Calculated properties

| crystal | symmetry | case | method | result |
|---|---|---|---|---|
| orthorhombic Y₃Sc₄GaN₈ | Pmmm, no. 47 | +1% [100] uniaxial strain | PBEsol | E_strain 1.235 meV per atom; tension-positive uniaxial stress 3.172 GPa |
| orthorhombic ordered W₀.₂₅Mo₀.₇₅Te₂ | Pmm2, no. 25 | +2% biaxial strain parallel to (010) | rVV10 | E_strain 8.715 meV per atom; average in-plane stress (tensile positive) 2.558 GPa |
| monoclinic ordered Cs₀.₅K₀.₅GeBr₃ | Pm, no. 6 | uniaxial strain ∥ [100]: -3%, transverse dimensions constant | PBEsol | E_strain 2.253 meV per atom; tension-positive uniaxial stress -0.659 GPa |
| trigonal ordered Ti₀.₅Zr₀.₅S₂ | P3̄m1, no. 164 | +2.4% biaxial strain parallel to (0001) | r²SCAN+D3(BJ) | E_strain 11.94 meV per atom; average in-plane stress (tensile positive) 3.803 GPa |